formula, space group, case, method, remark, surface formation energy [J/m2], measured
CrB-type CaSi, Cmcm, "(001) facet, slab thickness = 9.7 Å", DFT (r2SCAN), doubtful: it includes the strain energy of another functional's geometry, 0.8, -
AsNbSi, P4/nmm, "(100) facet, slab thickness = 5.3 Å", PET-MAD-S 1.6 (machine-learned potential), -, 2.1, -
MoSi4W, Cmmm, "(010) facet, slab thickness = 11.8 Å", PET-MAD-S 1.6 (machine-learned potential), -, 2.1, -
Ru2TaTi, P4/mmm, "(110) facet, slab thickness = 8.7 Å", RPBE, doubtful: it includes the strain energy of another functional's geometry, 2.0, -
CrB-type YSi, Cmcm, "(100) surface, 8.6 Å film", PET-OMAD-S (machine-learned potential), -, 1.5, -
S3Se2Zn5, C2, "(100) facet, slab thickness = 13.0 Å", DFT (PBEsol), -, 0.9, -
rutile-type F2Pd, P4_2/mnm, "(001) facet, slab thickness = 6.9 Å", SevenNet-l3i5 (machine-learned potential), -, 0.5, -
β-TaNO, P21/c, "(010) surface, 5.1 Å film", r2SCAN+D3(BJ)-ATM, -, 3.5, -
zinc-blende GaSb, F-43m, "(110) facet, slab thickness = 17.6 Å", PBE+rVV10L, doubtful: it includes the strain energy of another functional's geometry, 0.6, -
B2 AgSc, Pm-3m, "(110) facet, slab thickness = 14.4 Å", DFT (PBEsol), -, 1.3, -
GeSiW, P4/nmm, "(100) facet, slab thickness = 8.1 Å", PET-MAD-S 1.6 (machine-learned potential), -, 2.4, -
ClKO3 phase II, R3m, "(11-20) facet, slab thickness = 17.1 Å", DFT (PBEsol), -, 0.1, -
BN2Sc, C2/m, "(110) facet, slab thickness = 7.8 Å", MACE-MPA-0 (machine-learned potential), -, 0.2, -
InAlBi2, R-3m, "(11-20) surface, 8.5 Å film", DFT (LDA), doubtful: it includes the strain energy of another functional's geometry, 0.6, -
TaAs, I41md, "(100) surface, 6.9 Å film", DFT (PBEsol), doubtful: it includes the strain energy of another functional's geometry, 2.5, -
GeO4Ti, Cmmm, "(010) facet, slab thickness = 9.6 Å", MACE-MPA-0+D3(BJ) (machine-learned potential), -, 1.3, -
bcc W, -, "(110) facet, slab thickness = 6.7 Å", PW91, doubtful: it includes the strain energy of another functional's geometry, 3.2, W (Im-3m): mean surface energy 2.9 J/m²
MnP, Pnma, "(001) facet, slab thickness = 11.6 Å", DFT (PBEsol), doubtful, 2.6, -
IrCoSi4, P4/mmm, "(101) surface, 9.6 Å film", PET-OMAD-S (machine-learned potential), doubtful: the cell's symmetry or starting geometry may have kept it from a lower structure, 1.3, -
O2Ti, Pnma, "(001) facet, slab thickness = 18.0 Å", DFT (PBEsol), -, 0.8, "O2Ti (rutile, P42/mnm): mean surface energy 2.2 J/m² (surface enthalpy)"
B20 NiSi, P213, "(001) surface, 4.5 Å film", DFT (PBEsol), doubtful: it includes the strain energy of another functional's geometry, 1.2, -
zinc-blende HfC, F-43m, "(110) surface, 3.6 Å film", DFT (PBE), -, 1.9, "HfC (phase not stated): mean surface energy 2.13 J/m² (1723 K, multiphase equilibrium)"
rock-salt BaS, Fm-3m, "(110) surface, 11.4 Å film", PET-MAD-S 1.6 (machine-learned potential), -, 0.8, -
Cd3MgTe5Zn, R3m, "(11-20) facet, slab thickness = 4.5 Å", DFT (PBEsol), -, 0.2, -